| Crystal | System | Functional | Remark | E$_{ads}$ of the molecule (negative = bound) [eV] |
|---|---|---|---|---|
| W(110) (clean surface) | RuO4 adsorbed, surface cell area 1.13 nm² | optB88-vdW//r²SCAN+rVV10 | not checked against measurements; a lower, reacted state exists | -8.72 |
| bare Ru(0001) | MoCl5 adsorbed on a full inhibitor layer of acetic acid (bound by AcOH → C2H3O2* + ½ H2; 7.6 per nm²), less one molecule per cell,, 1.57 nm² cell | rev-vdW-DF2//r²SCAN+rVV10 | not checked against measurements; the adsorbed precursor is ionized, so this holds only at about one per cell | -1.49 |
| amorphous Si$_{3}$N$_{4}$ surface with 4.3 NH$_{2}$ nm⁻² and 4.3 NH nm⁻² | (1-ethyl-1,4-cyclohexadiene)(ethylbenzene)ruthenium adsorbed on a full inhibitor layer of acetylacetone (enol) (bound by Hacac + NH2* → C5H7O2* + NH3; 3.4 per nm²), less one molecule per cell,, surface cell area 1.16 nm² | rev-vdW-DF2//r²SCAN+rVV10 | not checked against measurements; one patch of a glass that a learned potential made; the slab has a lower form | -0.72 |
| Mo(110) (clean surface) | tricarbonyl(trimethylenemethane)ruthenium adsorbed on a full inhibitor layer of 3-hexyne (bound by hexyne → C6H9* + ½ H2; 3.3 per nm²), surface cell area 1.54 nm² | r²SCAN+rVV10 | not checked against measurements | -0.50 |
| amorphous HfO$_{2}$ with 6.7 OH/nm² | tetrakis(dimethylamido)hafnium adsorbed on a full inhibitor layer of pivalic acid (bound by tBuCOOH + OH* → C5H9O2* + H2O; 3.3 per nm²), surface cell area 1.19 nm² | HSE06-D3(BJ)//r²SCAN+rVV10 | not checked against measurements; one patch of a glass that a learned potential made | -0.66 |
| amorphous TiO$_{2}$ with 4.1 OH/nm² | MoO2Cl2 adsorbed on a full inhibitor layer of ethanol (bound by EtOH + OH* → C2H5O* + H2O; 4.1 per nm²), less one molecule per cell,, surface cell area 1.46 nm² | optB88-vdW//r²SCAN+rVV10 | not checked against measurements; one patch of a glass that a learned potential made | -1.41 |
| methylated a-SiO$_{2}$ (SiOCH model) with 2.8 Si-CH$_{3}$ and 1.4 OH per nm² | dichlorobis(cyclopentadienyl)hafnium adsorbed, surface cell area 1.45 nm² | ωB97M-V//r²SCAN+rVV10 | not checked against measurements; one patch of a glass that a learned potential made; the slab may have a lower form | -0.97 |
| Cu(111) (clean surface) | tetrakis(dimethylamido)hafnium adsorbed on a full inhibitor layer of hexanethiol (bound by HexSH → C6H13S* + ½ H2; 6.1 per nm²), surface cell area 1.48 nm² | rev-vdW-DF2//r²SCAN+rVV10 | not checked against measurements | -0.39 |